DFT results

SrZnSb2 (I4/mmm), (100) surface, 8.7 Å film; r2SCAN; surface energy per unit area: 0.51 J m⁻²
AgMg<sub>5</sub>Ba<sub>6</sub> (Cmmm, No. 65), (010) surface plane, 9.0 Å thick; r2SCAN; surface energy per unit area: 0.49 J m⁻²
half-Heusler RuHfSb, (110) surface plane, 13.2 Å thick; PET-OMat-S (machine-learned potential); surface energy per unit area: 1.26 J m⁻²
InZnAsSe (R3m, No. 160), (11-20) surface plane, 16.7 Å thick; rVV10 (remark: doubtful: it includes the strain energy of another functional's geometry); surface energy per unit area: 0.52 J m⁻²
Pd<sub>2</sub>Y<sub>3</sub> (P4/mbm, No. 127), (100) surface plane, 3.8 Å thick; r2SCAN+D3(BJ); surface energy per unit area: 1.46 J m⁻²
AgCu3 (R-3m), (11-20) surface, 6.6 Å film; EAM (force field); surface energy per unit area: 1.15 J m⁻²
Hf2TaAu (P4/mmm), (110) surface, 7.1 Å film; PET-MAD-S 1.6 (machine-learned potential); surface energy per unit area: 2.04 J m⁻²
lithium cadmium borate (P-1, No. 2), (110) surface plane, 13.1 Å thick; r2SCAN+D3(BJ) (remark: doubtful: it includes the strain energy of another functional's geometry); surface energy per unit area: 1.16 J m⁻²
V<sub>4</sub>C<sub>3</sub> (R-3m, No. 166), (10-11) surface plane, 10.0 Å thick; r2SCAN; surface energy per unit area: 3.59 J m⁻²
BiMnCuSe<sub>3</sub> (P2<sub>1</sub>/m, No. 11), (010) surface plane, 7.8 Å thick; r2SCAN+rVV10 (remark: not the ground state; doubtful: it includes the strain energy of another functional's geometry); surface energy per unit area: 0.38 J m⁻²
Au<sub>4</sub>Ti (I4/m, No. 87), (101) surface plane, 16.9 Å thick; PET-OMat-S (machine-learned potential); surface energy per unit area: 1.35 J m⁻²
CaSr<sub>2</sub>Ba<sub>3</sub> (Cmmm, No. 65), (100) surface plane, 16.6 Å thick; r2SCAN; surface energy per unit area: 0.36 J m⁻²